We ran LDA on a sheet of Sb2SeTe2 (+1.6% biaxial strain in its plane) (remark: doubtful) and found that its IP is 5.19 eV.